Calculated properties

Q: What does r2SCAN give for MgEr$_2$ [#139]?
A: The nearest neighbours (Er–Mg) is 3.31 Å.

Task: estimate the r2SCAN result for Mn$_4$Ti$_3$P$_4$ [#71].
Answer: nearest neighbours (Mn–P) 2.23 Å and nearest neighbours (Ti–P) 2.61 Å

Q: What does r²SCAN+rVV10 give for Sr4BiTe2Br [I4/mmm]?
A: The nearest neighbours (Sr–Bi) is 3.25 Å, the nearest neighbours (Sr–Br) is 3.32 Å and the nearest neighbours (Sr–Te) is 3.32 Å.

Q: What does r2SCAN give for Ni$_7$Sr$_3$B$_2$ [#166]?
A: The nearest neighbours (Ni–B) is 2.01 Å, the nearest neighbours (Ni–Ni) is 2.52 Å and the nearest neighbours (Sr–Ni) is 2.96 Å.

Q: What does r2SCAN give for CuIr$_4$La$_2$Sb$_3$ [#115]?
A: The nearest neighbours (Ir–Sb) is 2.55 Å, the nearest neighbours (Ir–Cu) is 2.59 Å and the nearest neighbours (La–Ir) is 3.30 Å.

Task: estimate the r²SCAN+rVV10 result for C$_{12}$H$_{15}$NO$_6$ [#4].
Answer: nearest neighbours (H–O) 1.01 Å, nearest neighbours (H–N) 1.02 Å, nearest neighbours (C–H) 1.08 Å, nearest neighbours (C–O) 1.21 Å and nearest neighbours (O–O) 1.45 Å

Q: What does r2SCAN give for Mg$_6$Ca$_5$Sr [#65]?
A: The nearest neighbours (Ca–Mg) is 3.41 Å and the nearest neighbours (Sr–Mg) is 3.51 Å.

Task: estimate the r²SCAN+U result for Co$_3$O$_5$F [#10].
Answer: nearest neighbours (Co–O) 1.81 Å and nearest neighbours (Co–F) 1.94 Å

Q: What does r2SCAN give for NpAcLaN$_4$ [#107]?
A: The nearest neighbours (Np–N) is 2.12 Å, the nearest neighbours (La–N) is 2.40 Å and the nearest neighbours (Ac–N) is 2.47 Å.

Task: estimate the r2SCAN result for SrNi5Sn2 [Immm].
Answer: nearest neighbours (Ni–Ni) 2.36 Å, nearest neighbours (Ni–Sn) 2.50 Å and nearest neighbours (Sr–Ni) 3.14 Å

Task: estimate the r2SCAN result for Sc4ZnSnN2 [P-6m2].
Answer: nearest neighbours (Sc–N) 2.20 Å, nearest neighbours (Sc–Zn) 2.92 Å and nearest neighbours (Sc–Sn) 3.08 Å

Q: What does r²SCAN+rVV10 give for ScK$_2$P$_2$S$_7$ [#2]?
A: The nearest neighbours (P–S) is 1.99 Å, the nearest neighbours (Sc–S) is 2.59 Å and the nearest neighbours (K–S) is 3.08 Å.

Q: What does r2SCAN give for Mo$_2$Ca$_2$Si$_2$C [#12]?
A: The nearest neighbours (Mo–C) is 1.99 Å, the nearest neighbours (Si–Si) is 2.51 Å and the nearest neighbours (Ca–C) is 2.67 Å.

Task: estimate the r2SCAN result for AlCuNiLa [#160].
Answer: nearest neighbours (Ni–Al) 2.46 Å, nearest neighbours (Cu–Al) 2.51 Å and nearest neighbours (La–Ni) 2.81 Å

Q: What does r2SCAN give for Zn$_2$MgCa$_7$ [#139]?
A: The nearest neighbours (Ca–Zn) is 3.09 Å and the nearest neighbours (Ca–Mg) is 3.68 Å.

Task: estimate the r²SCAN+rVV10 result for C$_{13}$H$_{11}$Cl$_2$N$_3$O$_3$ [#4].
Answer: nearest neighbours (C–Cl) 1.73 Å